Computed values

a silicon dangling bond with two O back-bonds and one Si back-bond near the SiO2/Si(110) interface (1.4 Å into the amorphous SiO2 from interface 1, total charge -1, reaction: Si-H + H in a bond of the channel → bare Si + H2) was studied in r²SCAN (remark: one path at one site in one model; the bonds that change differ from those named; the products have a lower arrangement; the same calculation in HSE06 missed its lab check), where its energy of the final state relative to the neutral dangling bond alone, H2 in the gas and an electron at the conduction edge of Si equals 0.96 eV.